At the r2SCAN-L level, Pd substituting for Ru in Ti2WRu [P4/mmm] (25% Pd) shows a density of states within about 0.4 eV of the Fermi level of 0.814 states/eV per atom.

According to r2SCAN+SOC, Sc4AuZnGa2 [R-3m] has a density of states within about 0.4 eV of the Fermi level of 0.612 states/eV per atom.